Computed values

| Crystal | Space group | System | Method | Remark | Result |
|---|---|---|---|---|---|
| Li2VSiO5 | P4/nmm | - | r2SCAN+U | - | decomposition energy per O<sub>2</sub> released 5.52 eV per molecule; first-step weight loss due to O<sub>2</sub> release 4.6 % |
| Ca<sub>2</sub>FeIrO<sub>6</sub> double perovskite | - | - | r²SCAN | the crystal is unstable | decomposition energy per O<sub>2</sub> released 1.86 eV per molecule |
| Ag<sub>2</sub>ZnSiO<sub>4</sub> | Pc | species: O2 | r2SCAN+rVV10 | - | decomposition energy per O<sub>2</sub> released 0.74 eV per molecule; first-step weight loss due to O<sub>2</sub> release 1.7 % |